DFT results

compound & symmetry & system & functional & remark & result \\
\hline
monoclinic HfO$_{2}$ & #14 & Ba–Ba defect pair (Ba$_\text{Hf}$–Ba$_\text{Hf}$), charge -1, spin 1/2, about C1 symmetry, nucleus: Ba with 10 O at 2.32 to 3.31 Å, part of the defect, 2.45 Å from the atom with the most spin & DD-PBE0 on HSE06 geometries & this charge is never the stable one; the isotropic part lacks core polarization & isotropic ¹³⁷Ba hyperfine coupling a 61.9 MHz; anisotropic ¹³⁷Ba hyperfine parameter b (A∥ = a + 2b) 23.2 MHz \\
trigonal YOF & - & Be-on-Y substitution & DD-RSH-CAM & the carriers may be the host's own; a charge may not be stable; a further charge may be stable; this method missed its lab check & most positive stable charge state 3 e \\
short-circuited Pt/PbZr$_{0.5}$Ti$_{0.5}$O$_{3}$/Pt heterostructure (tetragonal P4mm film, all layers (001)-oriented) & - & 16 cation planes thick, ending in (Zr,Ti)O2 below and PbO above, ordered alloy, fcc Pt strained to fit the film, abrupt single-domain model, polarized away from the top interface & r2SCAN+rVV10 & not checked against measurements & out-of-plane zero-field polarization of the structure at the film center 76.9 μC/cm²; displacement field D in the middle of the film 75.0 μC/cm²; strain normal to the interface at the film's mid-thickness, taking bulk with the same in-plane lattice as zero -0.6 %; mean bulk cation–anion polar displacement along the out-of-plane direction 0.42 Å \\
alpha-quartz GeO2 & P3121 & Al on Ge's site next to N on O's site, charge +1, C1 symmetry, local vibrational mode: the 2nd highest of 5 found about its light atoms, in a phonon gap & r²SCAN & its lab check passed, but had no case like this & harmonic ¹⁴N → ¹⁵N isotope shift for the defect N atom -17.9 1/cm \\
amorphous In-Ga-Zn oxide (In:Ga:Zn = 4:2:3) & - & O atom (bonded to 1 In and 2 Zn; to 1 In, 1 Ga and 2 Zn without the defect; 2.81 Å from the defect) at an O vacancy holding one H (charge -1; as H on metal; the missing O was bonded to 1 In, 1 Ga and 1 Zn; nearest metals Ga at 1.8 Å, Zn at 2.5 Å, In at 2.6 Å, Zn at 3.0 Å and In at 3.5 Å) & r²SCAN & not checked against measurements; a learned potential made the glass; it may ionize in a larger cell; metals trap two of the electrons, and in HSE06 such forms are almost never as stable as charge +1; without the cell's charged background, about 0.2 eV higher per unit of positive charge; with the core hole its sign may differ & initial-state O 1s core-level shift (CLS) from the mean O binding energy in the defect-free film -0.51 eV; initial-state oxygen 1s core-electron binding energy minus that of the same atom without the defect 0.06 eV \\
(010)-oriented β-Ga$_{2}$O$_{3}$ with a hydroxylated surface, 5.8 terminal and 5.8 bridge-bonded OH per nm² & - & reaction O-H* + O-Ga(OH)2* → (O)2Ga(OH)* + H2O (condensation; following O-H* + GaMe3 → O-GaMe2* + CH4 and then O-GaMe2* + H2O → O-GaMe(OH)* + CH4 and then O-GaMe(OH)* + H2O → O-Ga(OH)2* + CH4; the grafted Ga is bonded to one O and one OH of the surface), A = 1.37 nm² per surface cell & rev-vdW-DF2//r2SCAN+rVV10 & not checked against measurements; a higher saddle may lie on the way; may be largely strain & activation barrier 0.46 eV; barrier for the back reaction of the adsorbed products 0.03 eV \\
4H-SiC & - & H–C defect pair (H$_\text{i}$–C$_\text{i}$), overall spin moment 0 μB when the defect charge is +1, 1 μB when it is 0 & HISS & such values missed their lab check & emission linewidth at 0 K for electron capture by the +1 charge state 0.52 eV; spectral width of the emission at T = 0 K (h⁺ capture, initial q = 0) 0.50 eV \\
wurtzite GaN & #186 & B-on-Ga substitution, +1 charge state, C_3v configuration & r²SCAN & - & interatomic distance d_B–N from the defect B, averaged over 3 adjacent N atoms 1.533 Å; net integrated spin magnetization 1 μ_B \\
cyclo-CH$_{2}$CH$_{2}$CHCHCH adsorbed on the Al/Ru-terminated RuAl(110) surface & - & - & r2SCAN+rVV10//rev-vdW-DF2 & the same calculation in rev-vdW-DF2 missed its lab check; the slab's lower magnetic state isn't used & formation energy with CH$_{4}$(g) and H$_{2}$(g) as reference states 4.22 eV \\
aqueous cleavage of the Si-O bond of Si(OH)3-OAs(OH)2 (a cluster model of arsenic-doped oxide) by water (helped by NH3) & - & 3 extra explicit H2O, [etchant] = 1 M, associative pathway & PBE0-D3(BJ)/SMD//B3LYP-D4 & this method missed its lab check; the change with temperature is unreliable & log10 of the per-bond transition state theory rate in s⁻¹ at 80 °C in 1 M etchant 3.0 \\
2H-phase MoTe$_{2}$ (P63/mmc) with 6.25% substitution of Se for Te (dopant density 1.6×10²¹ cm⁻³) & - & non-SOC calculation, bulk layered phase, ordered array of charge-neutral dopants, undoped lattice constants from r2SCAN+rVV10 & TASK on r2SCAN+rVV10 geometries & not checked against measurements & energy shift of the top of the valence band on doping, with the cores of the host atoms lined up 0.021 eV; VBM spectral weight 98 %; Se character at the top of the valence band 2.3 % \\
solid Hg(SiMe3)2 & - & molecular crystal, space group Ccce, 4 formula units per primitive cell & rev-vdW-DF2 & this method missed its lab check on differences between like compounds; probably too high, as the crystal has no thermal expansion or disorder; a very soft mode may overstate the entropy and pressure & entropy of sublimation at 298 K and 1 bar 206 J/(mol K) \\